First-principles data

| crystal | space group | system | functional | result |
|---|---|---|---|---|
| Sc₂BiSe | P6₃/mmc | (101̄1)-oriented surface | r2SCAN+rVV10 | E_vac − EF 4.13 eV |
| Heusler Co₂FeIn | - | - | r2SCAN, with independent particles | imaginary part of the film's refractive index at 248 nm 1.85; 248 nm refractive index (RI) of the film 1.92 |
| CuVF₆ | P1̄ | - | r2SCAN | total magnetic moment per atom 0.00 μB/atom |
| AgAl₃As₂Te₂ | P4̄m2 | - | r2SCANh | high-frequency dielectric constant ε∞ 7.58; frequency of the lowest Γ-point optical mode 35 cm⁻¹; maximum zone-center phonon frequency with LO-TO splitting 384 cm⁻¹ |
| Sn₃SiO₈ | P3₂21 | - | r2SCAN | ρ_calc 4.55 g/cm³; formation energy with respect to competing phases 320 meV/atom; atomization energy per atom 4.94 eV/atom |
| KNb₅Te₈ | C2/m | - | r2SCAN+rVV10 | ρ_calc 7.08 g/cm³; formation energy with respect to competing phases 46 meV/atom; atomization energy per atom 4.52 eV/atom; total density of states (TDOS) at EF 0.46 per eV per atom |
| CaHf3O | Cmcm | - | r2SCAN | shear modulus G 54 GPa; Young's modulus 135 GPa |
| TlIn5S7 | P21/m | - | r2SCAN+rVV10 | ρ_calc 5.54 g/cm³; formation energy with respect to competing phases -12 meV/atom; atomization energy per atom 3.61 eV/atom |
| Ag₂HgSiS₄ | I4̄2m | (110)-oriented surface | r2SCAN+rVV10 | surface energy 0.52 J m⁻² |
| AgGa₂AsSe₂ | I4̄m2 | - | Boltzmann equation in r2SCAN+rVV10 | fraction of the phonon thermal conductivity carried by interband tunneling at 300 K (r2SCAN BTE) 6.48 %; highest-to-lowest directional ratio of lattice thermal conductivity κl at 300 K obtained by solving the BTE with r2SCAN force constants 3.14; r2SCAN BTE phonon thermal conductivity κph in the direction of poorest heat conduction at 300 K 0.71 W m⁻¹ K⁻¹; mean ratio of phonon line width to phonon frequency at 300 K (DFT-BTE, r2SCAN) 3.92 %; average κL at 300 K (BTE, r2SCAN) 1.73 W m⁻¹ K⁻¹; average lattice thermal conductivity at 300 K for a grain size of 20 nm (r2SCAN+rVV10) 1.09 W m⁻¹ K⁻¹ |
| VPd | P4/mmm | - | PBEsol | formation energy -0.22 eV/atom |
| BiIn₂GaS₆ | P2₁/m | - | HSE06 | calculated Eg^dir 2.76 eV |